First-principles data

PBEsol run on D022 tantalum trialuminide, [110] axis strained uniaxially by -1% finished: density of states within about 0.2 eV of the Fermi level = 0.155 states/eV per atom, mean Fermi velocity = 3.534 10⁵ m/s, energy relative to the unstrained cell = 1.535 meV/atom, uniaxial stress, positive in tension = -3.221 GPa
rev-vdW-DF2 run on Sn3Si2C3 (space group P3m1) finished: density of states within about 0.2 eV of the Fermi level = 0.252 states/eV per atom
PW91 run on Ta₂MoVC₄ (space group C2/m, no. 12), ε_biax = +2% in the (001) plane finished: density of states within about 0.2 eV of the Fermi level = 0.424 states/eV per atom
PBE+D3(BJ) run on AgCu₂Au (space group P3m1, no. 156) finished: density of states within about 0.2 eV of the Fermi level = 0.297 states/eV per atom, mean Fermi velocity = 10.80 10⁵ m/s
vdW-DF2 run on Mg₂Cd (space group Fm3̄m, no. 225) finished: density of states within about 0.2 eV of the Fermi level = 0.517 states/eV per atom, mean Fermi velocity = 9.061 10⁵ m/s
optB88-vdW run on PtCdSi (space group F-43m) finished: density of states within about 0.2 eV of the Fermi level = 0.431 states/eV per atom, mean Fermi velocity = 9.351 10⁵ m/s
PBE run on Co₂PtAl (space group Pmmm, no. 47) finished: density of states within about 0.2 eV of the Fermi level = 1.175 states/eV per atom, mean Fermi velocity = 2.300 10⁵ m/s, spin polarisation near the Fermi level = -66.31 %, largest spin moment on one atom = 1.205 μB
LDA run on HfTi₃Si₂Ge₂ (space group Pm, no. 6), at p = 6 GPa finished: density of states within about 0.2 eV of the Fermi level = 0.265 states/eV per atom
PBE run on IrPd3Si4 (space group Pm) finished: density of states within about 0.2 eV of the Fermi level = 0.234 states/eV per atom
r2SCAN run on AuCuO₂ (space group R3̄m, no. 166), using the LaCuO₂ cell parameters finished: density of states within about 0.2 eV of the Fermi level = 0.686 states/eV per atom, mean Fermi velocity = 2.802 10⁵ m/s
r2SCAN run on ScP₂S₄Cl (space group P4/mmm, no. 123) finished: density of states within about 0.2 eV of the Fermi level = 0.259 states/eV per atom
LDA run on Nb₄CN₃ (space group Pm, no. 6) finished: density of states within about 0.2 eV of the Fermi level = 0.455 states/eV per atom
r2SCAN run on YRu3GaBi (space group P-6m2) finished: density of states within about 0.2 eV of the Fermi level = 0.771 states/eV per atom, largest spin moment on one atom = 0.621 μB
PBE run on SrZrSb2 (space group R-3m), on the lattice of SrZrBi2 finished: density of states within about 0.2 eV of the Fermi level = 0.240 states/eV per atom, mean Fermi velocity = 5.238 10⁵ m/s
PBE run on rock-salt niobium carbide finished: density of states within about 0.2 eV of the Fermi level = 0.371 states/eV per atom, mean Fermi velocity = 7.994 10⁵ m/s, shear modulus (Hill average) = 203.1 GPa, Young's modulus (Hill average) = 497.8 GPa, elastic constant C11 = 662.1 GPa, elastic constant C12 = 121.9 GPa [experiment: shear modulus 188 GPa (B1, 300 K), Young's modulus 580 GPa, C11 620 GPa (rock salt, single crystal), C12 200 GPa (rock salt, single crystal)]
PBEsol run on Au₃Ag₂ (space group P4/mmm, no. 123), using the Li₃Ag₂ cell parameters finished: density of states within about 0.2 eV of the Fermi level = 0.248 states/eV per atom